r2SCAN+rVV10 run on Hg2TaNbH2S4 (P3m1) finished: density = 7.66 g/cm³, energy above competing phases = 13 meV/atom, cohesive energy = 4.15 eV/atom